## MgZn5O6 (space group P-4m2), neutral O interstitial, 48-atom cell
DFT (PBEsol) results
computed maximum gap around the Fermi energy: 1.033 eV
computed highest occupied to lowest unoccupied eigenvalue gap: 1.033 eV

## InGa4P4As (space group Cm), Sn substituting for Ga (site 3 of 4), 1 in 12
DFT-LDA results
computed maximum gap around the Fermi energy: 0.811 eV
computed highest occupied to lowest unoccupied eigenvalue gap: 0.000 eV